First-principles data

Formula; Symmetry; System; Functional; Remark; Result; observed
Ti3Hf2Nb3Si8; Pmm2; -; PET-OMat-S (machine-learned potential); without LO-TO splitting; maximum zone-center phonon frequency (no LO-TO splitting) 391 cm⁻¹; -
wurtzite aluminium antimonide; -; (11-20) in-plane biaxial strain of +1%, no out-of-plane cell relaxation; PET-OMat-S (machine-learned potential); -; "total energy per atom referenced to zero strain 2.076 meV/atom; half-trace of the in-plane stress tensor (compression negative) 1.067 GPa"; -
ordered Sc0.5In0.5N; R-3m; -; PBEsol; -; hole effective mass (harmonic mean over directions) 0.403 m0; -
Mn3Ni3SbP2; P-6; in the Mn3Ni3AsP2 lattice; PBEsol; -; "density of states within about 0.2 eV of the Fermi energy 0.626 states/eV per atom; spin polarisation of the electronic states near the Fermi level -62.50 %; maximum site-projected spin moment 2.260 μ_B"; -
Ta3WC4; C2/c; +1.6% [100] uniaxial strain; PET-MAD-S 1.6 (machine-learned potential); -; V/N 11.0 Å³ per atom; -
ordered In0.75Ga0.25Te0.5Se0.5; P3m1; -0.8% (0001) biaxial strain; HSE06@PBE; doubtful: a single step from semilocal orbitals may not be sound here; computed bandgap energy 0.00 eV; -
cubic perovskite strontium titanium trioxide; -; -; PBE; -; "lattice parameter along the a axis 3.942 angstrom; crystal density 4.972 g/cm³; mean distance to the closest neighbouring atom 2.135 angstrom; minimum nearest-neighbour distance for Ti 1.971 angstrom"; a = 3.905 Å, density = 5.13 g/cm³ (synthetic)
willemite-II Si3N4; I-43d; +2% uniaxial strain along [111], other dimensions held; GFN1-xTB (tight binding); -; "total energy per atom referenced to zero strain 4.950 meV/atom; uniaxial stress (tension positive) 7.487 GPa"; -
B2NAs; P-6m2; -; GFN1-xTB (tight binding); doubtful: it relaxed to a cell whose proportions differ from the given one's by over 8%; V/N 12.3 Å³ per atom; -
MgGaAlO4; Imma; +1.5% (001) biaxial strain; AM05; -; me* 0.32 m0; -
Cu4In3GaO8; P2/m; -; MACE-MPA-0 (machine-learned potential); -; compression modulus 119 GPa; -
CoCu; Pmmn; -; PET-OMat-S (machine-learned potential); -; compression modulus 166 GPa; -
Ca2H3AsO6; P-62m; -; HSE06@PBE; -; computed lowest direct band-gap energy E_dir 2.896 eV; -
Au2Pt; P63/mmc; -; PBEsol; -; "crystal density 19.67 g/cm³; mean distance to the closest neighbouring atom 2.675 angstrom; lattice parameter along the a axis 4.578 angstrom; cell parameter along the c axis 5.481 angstrom; average distance from the Pt site to its 11 nearest neighbors 2.843 angstrom"; -
tetragonal calcium titanium trioxide; I4/mcm; -; HSE06; -; computed lowest direct band-gap energy E_dir 3.768 eV; CaTiO3 (orthorhombic perovskite, Pnma): smallest direct gap = 3.5 eV (Gamma-Gamma, approximate)
GST-124; I-4m2; -; WC; -; V/N 31.1 Å³ per atom; -